Calculated properties

PET-OMat-S (machine-learned potential) run on FePtMn6 (No. 187) finished: shear modulus (VRH average) = 109.6 GPa, VRH-averaged elastic modulus E = 233.2 GPa, C11 = 286.6 GPa, C12 = 61.87 GPa, C13 = -5.36 GPa, C33 = 173.2 GPa